compound & space group & theory & result \\
\hline
CsAuAmSe$_{3}$ & Cmcm & r²SCAN+rVV10 & gold electric field gradient (V$_{zz}$) -10.6 ×10²¹ V/m²; electric field gradient asymmetry η at the gold nucleus 0.03 \\
U(BH$_{4}$)$_{3}$ & Fm-3c & DFT (r2SCAN) & uranium electric field gradient (V$_{zz}$) 0.00 ×10²¹ V/m² \\
ZrPt$_{2}$Zn$_{2}$ & I4/mmm & DFT (r2SCAN) & platinum electric field gradient (V$_{zz}$) -34.0 ×10²¹ V/m²; electric field gradient asymmetry η at the platinum nucleus 0.00 \\
Ba$_{2}$AuIn$_{4}$Ge$_{3}$ & P-4m2 & DFT (r2SCAN) & gold electric field gradient (V$_{zz}$) -15.8 ×10²¹ V/m²; electric field gradient asymmetry η at the gold nucleus 0.00 \\
Sr$_{4}$In$_{3}$Ge & Pmm2 & DFT (r2SCAN) & germanium electric field gradient (V$_{zz}$) -7.12 ×10²¹ V/m²; magnitude of the Ge quadrupole coupling constant 33.8 MHz; Ge NQR frequency ν$_{NQR}$ (highest line) 5.18 MHz \\
La$_{2}$PdPtZn$_{4}$ & Amm2 & DFT (r2SCAN) & platinum electric field gradient (V$_{zz}$) 39.8 ×10²¹ V/m²; electric field gradient asymmetry η at the platinum nucleus 0.12 \\
Sr4In3Sn & Pmm2 & DFT (r2SCAN) & tin electric field gradient (V$_{zz}$) -11.3 ×10²¹ V/m²; electric field gradient asymmetry η at the tin nucleus 0.75 \\
WPt$_{2}$Zn & P4/mmm & DFT (r2SCAN) & tungsten electric field gradient (V$_{zz}$) 2.53 ×10²¹ V/m²; platinum electric field gradient (V$_{zz}$) 4.51 ×10²¹ V/m²; electric field gradient asymmetry η at the platinum nucleus 0.00 \\
Ru$_{2}$Rh$_{6}$Pt & C2/m & DFT (r2SCAN) & platinum electric field gradient (V$_{zz}$) -1.38 ×10²¹ V/m²; electric field gradient asymmetry η at the platinum nucleus 0.06 \\
WCrIr$_{6}$ & P4/mmm & DFT (r2SCAN) & chromium electric field gradient (V$_{zz}$) -0.14 ×10²¹ V/m²; magnitude of the Cr quadrupole coupling constant 0.494 MHz; Cr NQR frequency ν$_{NQR}$ (highest line) 0.247 MHz \\
IrAgB & Fdd2 & DFT (r2SCAN) & iridium electric field gradient (V$_{zz}$) 9.50 ×10²¹ V/m²; electric field gradient asymmetry η at the iridium nucleus 0.14; magnitude of the Ir quadrupole coupling constant 188 MHz; Ir NQR frequency ν$_{NQR}$ (highest line) 94.1 MHz \\
Nb$_{2}$PtAl$_{3}$ & P6$_{3}$/mmc & DFT (r2SCAN) & platinum electric field gradient (V$_{zz}$) 7.36 ×10²¹ V/m²; electric field gradient asymmetry η at the platinum nucleus 0.00 \\
LaPtAuSn$_{2}$ & P2$_{1}$/m & DFT (r2SCAN) & gold electric field gradient (V$_{zz}$) -13.3 ×10²¹ V/m²; electric field gradient asymmetry η at the gold nucleus 0.11; magnitude of the Au quadrupole coupling constant 175 MHz; Au NQR frequency ν$_{NQR}$ (highest line) 87.9 MHz \\
Mg3Ni2Ir3B & P-62m & DFT (r2SCAN) & iridium electric field gradient (V$_{zz}$) 7.60 ×10²¹ V/m²; electric field gradient asymmetry η at the iridium nucleus 0.90; magnitude of the Ir quadrupole coupling constant 150 MHz; Ir NQR frequency ν$_{NQR}$ (highest line) 84.6 MHz \\
VFe$_{2}$Ir & P4/mmm & DFT (r2SCAN) & iridium electric field gradient (V$_{zz}$) -9.04 ×10²¹ V/m²; electric field gradient asymmetry η at the iridium nucleus 0.00; magnitude of the Ir quadrupole coupling constant 178 MHz; Ir NQR frequency ν$_{NQR}$ (highest line) 89.1 MHz \\
La2NiAu & P21/m & DFT (r2SCAN) & gold electric field gradient (V$_{zz}$) 24.4 ×10²¹ V/m²; electric field gradient asymmetry η at the gold nucleus 0.46 \\